* ruthenium monosilicide (RuSi) [Pm-3m], substitutional O (O_Ru) in the off-centre configuration: RPBE + defect scattering theory (remark: not checked against measurements; may not be converged with the cell's size) residual resistivity per atomic percent in the dilute limit 10.8 μΩ cm per at.%
* amorphous SiO2 with 4.1 OH per nm², reaction O-H* + Ru(acac)3 → O-Ru(acac)2* + Hacac (Ru(acac)3 = tris(acetylacetonato)ruthenium) at a full inhibitor layer of acetic acid (bound by AcOH + OH* → C2H3O2* + H2O; 3.4 per nm²), 1.45 nm² cell, gas at 10 Pa: transition-state theory on HSE06-D3(BJ)//r²SCAN+rVV10 (remark: not checked against measurements; an unconfirmed saddle; crowded by its periodic images; one patch of a glass that a learned potential made; the slab has a lower form; with estimated vibrations) base-10 logarithm of the per-site net rate in s⁻¹ at 150 °C, assuming no competing reactions -21.8, base-10 logarithm of the per-site net rate in s⁻¹ at 250 °C, assuming no competing reactions -18.6, base-10 logarithm of the per-site net rate in s⁻¹ at 350 °C, assuming no competing reactions -16.4
* amorphous In-Zn mixed oxide with a molar In-to-Zn ratio of 1:2, O atom (bonded to 2 In and 1 Zn; 3.52 Å from the defect) at interstitial H (charge -1; as a hydroxyl; nearest metals Zn at 2.5 Å, Zn at 2.5 Å, In at 2.5 Å, Zn at 2.6 Å and Zn at 2.8 Å): DFT (r2SCAN) (remark: not checked against measurements; a learned potential made the glass; metals trap two of the electrons, and in HSE06 such forms are almost never as stable as charge +1; without the cell's charged background, about 0.2 eV higher per unit of positive charge; with the core hole its sign may differ) initial-state O 1s core-level binding energy shift relative to the O average in the defect-free film -0.36 eV, initial-state O 1s core-level binding energy shift relative to the same atom in the defect-free structure -0.02 eV
* amorphous Al2O3 with 7.2 OH per nm², MoCl5 adsorbed, 1.11 nm² cell: transition-state theory on r²SCAN+rVV10 (remark: not checked against measurements; includes a rearrangement of the surface; one patch of a glass that a learned potential made; the reference surface relaxed to a lower form; the slab has a lower form) Arrhenius E_des for intact molecular desorption at 250 °C 1.88 eV, log10(A_des / s⁻¹) for molecular desorption at 250 °C 17.7, base-10 logarithm of the rate constant for desorption of the intact molecule in s⁻¹ at 150 °C -4.7, base-10 logarithm of the rate constant for desorption of the intact molecule in s⁻¹ at 250 °C -0.4, base-10 logarithm of the rate constant for desorption of the intact molecule in s⁻¹ at 350 °C 2.5, base-10 logarithm of the rate constant for desorption of the intact molecule in s⁻¹ at 450 °C 4.6